First-principles data

Task: estimate the DFT-PBEsol result for Si at the As position (SiAs) (site 1 of 2) in monoclinic B₅N₃As₂ [Cm] (sublattice concentration 1/6).
Answer: substitution energy -0.83 eV

Q: What does DFT-HSE06 give for Gd at the Ca position (GdCa) in orthorhombic dicalcium stannate (Ca₂SnO₄) [Pbam] (sublattice concentration 1/8) (remark: doubtful: it includes the strain energy of another functional's geometry)?
A: The substitution energy is 0.51 eV.

Task: estimate the DFT-r2SCAN result for Hf at the La position (HfLa) (16-fold site) in monoclinic La₃Ir₇Pt₂ [C2/m] (sublattice concentration 1/9).
Answer: substitution energy 0.22 eV

Q: What does r2SCAN+SOC give for Rh at the Nb position (RhNb) in hexagonal niobium diboride (sublattice concentration 1/8) (remark: doubtful)?
A: The substitution energy is 2.68 eV.

Task: estimate the DFT-HSE06 result for Se at the S position (SeS) in tetragonal ordered Mg₀.₂₅Zn₀.₇₅S [I-42m] (sublattice concentration 1/16) (remark: doubtful: it includes the strain energy of another functional's geometry).
Answer: substitution energy 0.24 eV

Task: estimate the PET-OMat-S (machine-learned potential) result for Pb at the Ag position (PbAg) in orthorhombic Rb₂AgBr₃ [Pnma] (sublattice concentration 1/8).
Answer: substitution energy 0.30 eV

Task: estimate the DFT-PBEsol result for Mg substituting for Si in beta-Sr2SiO4 [P21/c] (1 in 4).
Answer: substitution energy 7.29 eV

Task: estimate the DFT-r2SCAN result for Pb substituting for Sn in Sr2Rh3Sn [R-3m] (1 in 4).
Answer: substitution energy 0.78 eV

Task: estimate the rVV10 result for Bi at the Te position (BiTe) (site 2 of 3) in monoclinic ordered TiS₀.₅Te₁.₅ [Pm] (sublattice concentration 1/12).
Answer: substitution energy 1.25 eV

Q: What does DFT-r2SCAN give for Sb at the vanadium position (Sb_V) (next to 3 S and 3 Se) in triclinic V₂Pt₂S₃Se₅ [P1] (sublattice concentration 1/4) (remark: doubtful: it includes the strain energy of another functional's geometry)?
A: The substitution energy is 2.16 eV.

Q: What does N12 give for Ir at a substitutional site (IrRu) in hexagonal close-packed elemental ruthenium (sublattice concentration 1/36) (remark: doubtful: it includes the strain energy of another functional's geometry)?
A: The substitution energy is -0.23 eV.

Q: What does DFT-r2SCAN give for Sb substituting for Mo in W3MoS3Se5 [Pm] (1 in 4) (remark: doubtful: it includes the strain energy of another functional's geometry)?
A: The substitution energy is 4.99 eV.